formula; symmetry; method; result
Sr3SnBi4; Pmn21, #31; r²SCAN+rVV10; density of states at the Fermi level with spin-orbit coupling 0.52 per eV per atom
TlCu2Te2; I4/mmm, #139; r2SCAN meta-GGA; density of states at the Fermi level with spin-orbit coupling 0.35 per eV per atom
Rh2RuIrSe8; P2/m, #10; r2SCAN meta-GGA; density of states at the Fermi level with spin-orbit coupling 0.70 per eV per atom
ZrMnSb; Pnma, #62; r2SCAN meta-GGA; density of states at the Fermi level with spin-orbit coupling 0.52 per eV per atom
Ti6Sn2C; Fm-3m, #225; r2SCAN meta-GGA; density of states at the Fermi level with spin-orbit coupling 0.34 per eV per atom
Sc8MgIr2; C2/m, #12; r2SCAN meta-GGA; "density of states at the Fermi level with spin-orbit coupling 0.87 per eV per atom; E_coh (SOC) 4.68 eV per atom"
HfRhSi2; Cmcm, #63; r2SCAN meta-GGA; "density of states at the Fermi level with spin-orbit coupling 0.46 per eV per atom; E_coh (SOC) 5.90 eV per atom"
Mg2Ag2Au5; P-1, #2; r2SCAN meta-GGA; density of states at the Fermi level with spin-orbit coupling 0.27 per eV per atom
Hf3PTe3; I4132, #214; r2SCAN meta-GGA; density of states at the Fermi level with spin-orbit coupling 0.26 per eV per atom
Sr2Au3Ga4Al; P-4m2; r2SCAN meta-GGA; density of states at the Fermi level with spin-orbit coupling 0.39 per eV per atom
Y8Pt3AsTe4; R-3m, #166; r²SCAN+rVV10; density of states at the Fermi level with spin-orbit coupling 0.59 per eV per atom
BiRhRuO6; P42nm, #102; r2SCAN meta-GGA; density of states at the Fermi level with spin-orbit coupling 0.11 per eV per atom